First-principles data

crystal & space group & theory & result \\
\hline
tetragonal Mn2Pd2B & P4/mmm & DFT (r2SCAN) & bulk modulus 125 GPa \\
monoclinic LaHfFe2 & P2/m & DFT (r2SCAN) & density 8.96 g/cm³; energy above competing phases 46 meV/atom; cohesive energy 5.05 eV/atom; states at Fermi level 0.66 per eV per atom \\
rhombohedral CuRuS3 & R-3c & r2SCAN+rVV10 & density 5.44 g/cm³; cohesive energy 4.29 eV/atom \\
orthorhombic B6S & Pbcm & diffusion Monte Carlo on cohesion (with LDA's fixed nodes) & cohesive energy by diffusion Monte Carlo 5.88 eV per atom \\
triclinic NiSc2O5 & P-1 & hybrid DFT (HSE06) & volume 11.3 Å³/atom \\
orthorhombic RbHg2Cd2As3 (001) surface & Pmmm & r2SCAN+rVV10 & ionization potential 2.24 eV \\
orthorhombic Mo2Mn4Al3C3 & Cmcm & DFT (r2SCAN) & shear modulus 96 GPa; Young's modulus 220 GPa \\
orthorhombic K3OsNb2O6(BO3)2 & Pmm2 & hybrid DFT (HSE06) & theoretical band gap 2.06 eV \\
tetragonal SiTe2 & I-42d & hybrid DFT (HSE06) & theoretical least direct gap 2.22 eV \\
monoclinic ScVWO7 & Cm & the learned potential PET-OMATPES, at its own relaxed structure and not DFT's & volume in a learned potential, at its own relaxed structure 13.14 Å³ per atom; formation energy in a learned potential, at its own relaxed structures -2.592 eV per atom; energy above rivals in a learned potential, at its own relaxed structures 157 meV per atom \\
monoclinic ZnFeAl2Te6 & P2 & r2SCAN+rVV10 & magnetic moment 0.01 μB/atom \\
Fe4S3 & R3c & r2SCAN+rVV10 & largest atomic moment 2.95 μB; magnetisation 0.00 T; lead of parallel spins over the best other order -101 meV per magnetic atom \\
triclinic Cu3GaO3 & P1 & DFT (r2SCAN) & largest atomic moment 0.58 μB; magnetisation 0.00 T; size of the spin polarisation at Fermi level 0.00 % \\
trigonal Cr2Ru3Al (0001) surface & P-3m1 & DFT (r2SCAN) & surface energy 2.84 J/m2 \\
MgCoTe3 & P21 & r2SCAN+rVV10 & density 6.01 g/cm³; energy above competing phases 97 meV/atom; cohesive energy 3.29 eV/atom; states at Fermi level 0.23 per eV per atom \\
tetragonal FeGa & P4/mmm & DFT (r2SCAN) & density 8.10 g/cm³; energy above competing phases 17 meV/atom; cohesive energy 3.85 eV/atom; states at Fermi level 0.21 per eV per atom \\